First-principles data

LAK on r2SCAN geometries predicts that a Zn atom (bonded to 4 O; 3.34 Å from the defect) at an O vacancy holding one H (charge +1; as H on metal; the missing O was bonded to 1 Ga and 2 Zn; nearest metals Ga at 1.7 Å, Zn at 1.8 Å, Zn at 2.4 Å, Zn at 3.3 Å and Zn at 3.4 Å) in low-density amorphous InGaZnO4 (5.53 g/cm³) (remark: such values missed their lab check; a learned potential made the glass) has a ⁶⁷Zn quadrupole coupling constant (C_Q) of -29.4 MHz.